DFT results

With rev-vdW-DF2, we obtain for the band of the Si-O stretch of OH bonded to Si (one mode per cell) at the reacting site after the step Hf-O-H* + Hf(NMe2)4 → Hf-O-Hf(NMe2)3* + HNMe2 (earlier: HfCl4 binds at O-H and loses Cl as HCl, then H2O replaces the grafted group's Cl with OH, releasing HCl (three times)) on α-cristobalite SiO₂(101) with a single-silanol density of 4.9 nm⁻² (1.6 nm² cell) (remark: not checked against measurements; the product may have lower forms) a surface-normal component of the infrared intensity per cell of 20 km/mol.
Calculations on the band of the symmetric N-H stretch of weakly hydrogen-bonded NH2 bonded to Si (one mode per cell) at the reacting site before the step N-H* + SiCl4 → N-SiCl3* + HCl on β-Si3N4(0001) with 6.0 NH2 and 6.0 NH per nm² (1.5 nm² cell) with rev-vdW-DF2 (remark: not checked against measurements) yield a surface-normal component of the infrared intensity per cell of 0.1 km/mol.